DFT results

amorphous In-Zn-O with In:Zn = 2:1, O atom (bonded to 1 In and 3 Zn; 3.83 Å from the defect) at interstitial H (charge +1; as a hydroxyl; nearest metals Zn at 2.4 Å, In at 2.5 Å, Zn at 2.5 Å, In at 2.9 Å and Zn at 3.1 Å) by HSE06 on r²SCAN geometries (remark: such values missed their lab check; a learned potential made the glass) → C_Q (e²qQ/h) of ¹⁷O 2.21 MHz
amorphous phase of In-Ga-Zn-O with 2:1:1 cation stoichiometry, O atom (neighbours Ga at 1.90 Å (which has 3 O), Zn at 1.91 Å (4 O), In at 2.12 Å (5 O); 2.48 Å from the defect) at an O vacancy holding one H (charge -1; as H on metal; the missing O was bonded to 1 In, 1 Ga and 1 Zn; nearest metals Ga at 1.5 Å, In at 1.8 Å, Zn at 2.1 Å, In at 3.6 Å and In at 3.6 Å) by r2SCAN (remark: such values missed their lab check; a learned potential made the glass; it may ionize in a larger cell; metals trap two of the electrons, and in HSE06 such forms are almost never as stable as charge +1) → C_Q (e²qQ/h) of ¹⁷O 4.66 MHz, quadrupolar asymmetry parameter ηQ 0.62
amorphous phase of In-Ga-Zn-O with 1:3:2 cation stoichiometry, O atom (bonded to 1 In, 1 Ga and 1 Zn; 3.26 Å from the defect) at interstitial H (charge +1; as a hydroxyl; nearest metals Ga at 2.3 Å, Zn at 2.4 Å, Zn at 2.5 Å, Zn at 2.7 Å and Ga at 2.9 Å) by HSE06 on r²SCAN geometries (remark: such values missed their lab check; a learned potential made the glass; includes a lasting rearrangement of the glass) → C_Q (e²qQ/h) of ¹⁷O 6.64 MHz
amorphous In-Zn oxide (In:Zn = 1:2), O atom (neighbours Zn at 1.87 Å (which has 3 O), Zn at 1.99 Å (4 O), Zn at 2.00 Å (4 O), Zn at 2.03 Å (4 O); 2.8 Å from the defect) at an O vacancy (charge +2; the missing O was bonded to 1 In and 3 Zn; nearest metals Zn at 1.6 Å, Zn at 2.2 Å, Zn at 2.2 Å, In at 3.2 Å and In at 3.3 Å) by r2SCAN (remark: such values missed their lab check; a learned potential made the glass; includes a lasting rearrangement of the glass) → C_Q (e²qQ/h) of ¹⁷O 2.30 MHz, quadrupolar asymmetry parameter ηQ 0.21
amorphous phase of In-Ga-Zn-O with 3:2:1 cation stoichiometry, O atom (bonded to 2 In and 2 Ga; 2.59 Å from the defect) at an O vacancy holding one H (charge +1; as H on metal; the missing O was bonded to 2 In, 1 Ga and 1 Zn; nearest metals Ga at 1.8 Å, Zn at 2.1 Å, In at 2.2 Å, In at 2.5 Å and In at 3.4 Å) by r2SCAN (remark: such values missed their lab check; a learned potential made the glass) → C_Q (e²qQ/h) of ¹⁷O -1.97 MHz, quadrupolar asymmetry parameter ηQ 0.71
amorphous In-Ga-Zn oxide (In:Ga:Zn = 2:3:1), O atom (bonded to 1 In, 2 Ga and 1 Zn; 3.74 Å from the defect) at an O vacancy with one H 5.5 Å away (charge +1; as H on metal; the missing O was bonded to 1 In and 2 Ga; the metals nearest to the vacant site are Ga at 1.8 Å, Ga at 2.1 Å, In at 2.3 Å, Ga at 2.8 Å and Ga at 3.3 Å) by r2SCAN (remark: such values missed their lab check; a learned potential made the glass) → C_Q (e²qQ/h) of ¹⁷O 4.05 MHz, quadrupolar asymmetry parameter ηQ 0.60
amorphous In-Ga oxide (In:Ga = 1:5), O atom (bonded to 3 Ga at 1.81 to 1.90 Å), defect-free, quenched sample 5 by HSE06 on r²SCAN geometries (remark: such values missed their lab check; a learned potential made the glass) → C_Q (e²qQ/h) of ¹⁷O 6.07 MHz
amorphous phase of In-Ga-Zn-O with 1:3:6 cation stoichiometry, O atom (bonded to 2 In and 2 Zn; 3.19 Å from the defect) at an O vacancy with one H 2.4 Å away (charge -1; as H on metal; the missing O was bonded to 2 In, 1 Ga and 1 Zn; the metals nearest to the vacant site are In at 1.7 Å, Ga at 1.9 Å, Zn at 2.3 Å, In at 2.6 Å and Zn at 3.4 Å) by r2SCAN (remark: such values missed their lab check; a learned potential made the glass; it may ionize in a larger cell; metals trap two of the electrons, and in HSE06 such forms are almost never as stable as charge +1) → C_Q (e²qQ/h) of ¹⁷O -1.32 MHz, quadrupolar asymmetry parameter ηQ 0.52
amorphous In-Ga-Zn oxide (In:Ga:Zn = 1:4:1), O atom (bonded to 2 In, 1 Ga and 1 Zn; 3.37 Å from the defect) at an O vacancy holding one H (charge -1; as H on metal; the missing O was bonded to 2 Ga and 1 Zn; nearest metals Ga at 1.5 Å, Ga at 1.5 Å, Zn at 2.1 Å, Zn at 3.5 Å and Zn at 3.6 Å) by r2SCAN (remark: such values missed their lab check; a learned potential made the glass; metals trap two of the electrons, and in HSE06 such forms are almost never as stable as charge +1) → C_Q (e²qQ/h) of ¹⁷O 3.08 MHz, quadrupolar asymmetry parameter ηQ 0.69
amorphous Ga-Zn-O with Ga:Zn = 1:2, O atom (bonded to 2 Ga and 2 Zn at 1.89 to 2.07 Å), pristine structure from quench run 5 by HSE06 on r²SCAN geometries (remark: such values missed their lab check; a learned potential made the glass) → C_Q (e²qQ/h) of ¹⁷O 2.60 MHz
amorphous Ga-Zn oxide (Ga:Zn = 5:1), O atom (bonded to 2 Ga and 1 Zn; 2.29 Å from the defect) at interstitial H (charge -1; as a hydroxyl; nearest metals Ga at 2.2 Å, Zn at 2.5 Å, Ga at 2.5 Å, Ga at 2.7 Å and Ga at 3.1 Å) by HSE06 on r²SCAN geometries (remark: such values missed their lab check; a learned potential made the glass; metals trap two of the electrons; includes a lasting rearrangement of the glass) → C_Q (e²qQ/h) of ¹⁷O 5.87 MHz
low-density amorphous InGaZnO₄ (5.53 g/cm³), O atom (bonded to 1 In and 2 Ga; 2.85 Å from the defect) at an O vacancy (charge 0; the missing O was bonded to 2 In and 2 Ga; nearest metals Ga at 1.8 Å, In at 1.9 Å, Ga at 2.4 Å, In at 2.6 Å and Ga at 3.4 Å) by r2SCAN (remark: such values missed their lab check; a learned potential made the glass) → C_Q (e²qQ/h) of ¹⁷O 5.58 MHz, quadrupolar asymmetry parameter ηQ 0.48